Simulation summary

Calculations on Rb2AgAuTe2 [P-6m2] with DFT-HSE06 yield a V/N of 34.6 Å^3/atom.

With DFT-PBEsol, we obtain for CGe3 [P3m1] a V/N of 17.0 Å^3/atom.